Calculations on Si: silicon with 1 N and 2 S added, and 4 Si removed, in charge state +1, structure eaee41 with r2SCAN yield an E − E_start of -2.06 eV.